Calculated properties

Within PBEsol+SOC, WSi5C6 (P3m1) is found to have an electronic density of states near the Fermi level (within about 0.4 eV) of 0.175 states/eV per atom.

FeC2N2S2 (C2/m) (-0.75% uniaxial strain along [100]) was studied in HSE (remark: not the ground state), where its magnetic moment equals 0.57 Bohr magnetons per atom.